We ran PBE+D3 on zinc-blende AlP [F-43m] (strained +0.75% in shear between [110] and [001]) (remark: doubtful: it includes the strain energy of another functional's geometry) and found that its elastic strain energy is 0.228 meV per atom.